r²SCAN+rVV10 run on isolated slab with 5 metal-atom layers built from bulk P21/c ZrO2 in the (011) orientation, pristine surface (remark: not checked against measurements; the k-mesh can miss a band edge) finished: electron affinity χ referenced to the bulk CBM on the side with the higher vacuum level = 2.57 eV, depth of the bulk conduction band minimum below vacuum on the lower-vacuum-level side = 2.19 eV
one-shot HSE06 on r²SCAN+rVV10 orbitals and geometries run on a free-standing (111) film of 5 cation layers cut from rhombohedral (R3) HfO2, indexed on a 5.1 × 5.1 × 5.1 Å cell, with 4 H2O taken up on each face per 44 Å² cell, faces named by its polarization as cut (remark: not checked against measurements; the lowest empty level may be a vacuum state; the film left that phase as it relaxed, and what it became depends on the search; some molecules are loosely bound and turn easily; sensitive to the arrangement of H; the k-mesh can miss a band edge) finished: electron affinity (EA) on the face with positive polarisation charge = 2.01 eV, P− surface electron affinity = 0.54 eV, calculated bandgap energy (counting any surface states) = 5.76 eV